We ran r²SCAN on Li5NIBr (Imm2) and found that its electron density-of-states effective mass is 0.36 m₀, its Nc at 300 K is 5.4e+18 cm⁻³, its CB1–CB2 separation is 1.71 eV, its effective hole mass is 7.0 m₀, its DOS effective mass m*_DOS (holes) is 12 m₀ and its 300 K effective density of valence-band states NV is 1e+21 cm⁻³.